{"formula": "the reaction Mo(CH2CHCH2)Cp(CO)2* → MoCp(CO)2* + CH2CHCH2* on Mo(110) precovered with 4.6 O per nm²", "case": "1.75 nm² cell", "xc": "harmonic transition-state theory on optB88-vdW//rev-vdW-DF2", "remark": "the same calculation in rev-vdW-DF2 missed its lab check on clean surfaces' barriers; any barrier to entering the layer is left out; may be too fast, as any rise to the separated fragments isn't counted", "common logarithm of the reaction probability per surface collision from the gas phase at 300 °C, layer blocking not included": 0.0}